Computed values

VCu2 (Cmcm) was studied in DFT (PBEsol), where its calculated density equals 8.184 g/cm³, its average distance from each atom to its closest neighbor equals 2.511 Å, its a equals 7.606 Å, its b lattice parameter equals 4.534 Å, its unit cell dimension c equals 4.190 Å and its average distance between Cu and its 10 nearest neighbours equals 2.564 Å.
Mg5STeSe3 (Cm) was studied in SCAN (remark: doubtful: it includes the strain energy of another functional's geometry), where its E_f equals -1.38 eV per atom.
The (100) face of LaScPt2Zn (I-4m2) (4.1 Å thick film) was studied in r2SCAN meta-GGA, where its E_vac − EF equals 3.32 eV.
Within TM, the (311) surface of Ag (Fm-3m) (15.9 Å film) (remark: doubtful: it includes the strain energy of another functional's geometry) is found to have a γ_surf of 1.41 J/m^2. In the lab, Ag (Fm-3m) shows a mean surface energy of 1.14 J/m².
A neutral vacancy on the scandium sublattice (VSc) in Sc3InS (Pm-3m) (40-atom supercell, referenced to the pure elements) was studied in HSE06 hybrid DFT (remark: doubtful: it includes the strain energy of another functional's geometry), where its defect formation energy equals 0.93 eV.
Within PET-OMat-S (machine-learned potential), In substituting for Ge in GeO2 (Pnma) (1 in 8) is found to have a substitution energy of 2.53 eV.
Within DFT-LDA, ordered CdSe0.5Te0.5 (Pmn21) (remark: doubtful: it includes the strain energy of another functional's geometry) is found to have an E_f of -0.42 eV per atom.
Within HSE06 hybrid DFT, B substituting for C in Ge2Si7C (Imm2) (1 in 5) is found to have a calculated largest energy gap near the Fermi level of 0.402 eV and a calculated ε(lowest unoccupied) − ε(highest occupied) of 0.000 eV.